First-principles data

| Crystal | Theory | min. optical phonon freq. at Γ (imag. as negative) [cm-1] |
|---|---|---|
| L12 Fe3Ga | PET-OMat-S (machine-learned potential) | 180.9 |